First-principles data

LaEuPo2 (space group P4/mmm, #123), +2.25% [001]/[100] shear strain by HSEsol => calculated energy gap 0.00 eV
Ba2ZrTiO6 (space group Fm-3m), +0.75% uniaxial strain along [111] by r²SCAN (remark: without LO-TO splitting) => top zone-centre optical mode 775 cm⁻¹
HfZr2Pt3Zn3 (space group Amm2, #38) by r2SCAN+rVV10 => calculated energy gap 0.00 eV
TiGaAl (space group P-6m2, #187) by RPA@r2SCAN => formation energy -0.33 eV atom⁻¹